First-principles data

Crystal & Space group & Case & Functional & Mean distance from Cl to its 2 nearest neighbours [Å] \\
\hline
InCrFBrCl & Pmm2 & superlattice with 2/2 periodicity & DFT-r2SCAN & 2.608 \\